DFT results

fcc Al Σ7 (321)[-111] symmetrical tilt boundary containing Cu, substitutional at an Al site 1.8 Å from the GB plane, one solute per 1.19 nm² | r2SCAN meta-GGA (remark: this method missed its lab check) | segregation energy from substitutional solution in bulk aluminum (negative when the solute is bound): -0.21 eV